Simulation summary

Within r²SCAN+rVV10, the reaction WF6 → WF5* + F* (dissociative adsorption) on bare α-quartz SiO2(0001), closed by siloxane bridges (1.44 nm² cell) (remark: not checked against measurements; another bond may react more easily; may be largely strain) is found to have a reaction energy (from the separated reactants to the product) of 2.19 eV.

Within RPBE//rev-vdW-DF2, Mo(cyclo[CCHCHCHCH])* dissociation on Si-terminated Mo5Si3(110) (forming Mo* + cyclo[CCHCHCHCH]*) (remark: this method puts whole depositions too far uphill) is found to have a reaction energy (each species adsorbed separately) of 1.47 eV.

SiH2F2* dissociation to SiHF2* + H* over Si-terminated HfSi(210) (lattice constants b < c < a) was studied in optB88-vdW//rev-vdW-DF2 (remark: not checked against measurements), where its reaction energy (each species adsorbed separately) equals 0.25 eV.

CH3CH2I* → CH2CH2I* + H* on Ru(0001) already carrying 5.9 × 10¹⁴ Cl adatoms/cm² (supercell area of 1.02 nm²) was studied in RPBE//rev-vdW-DF2 (remark: not checked against measurements), where its reaction energy (each species adsorbed separately) equals 1.16 eV.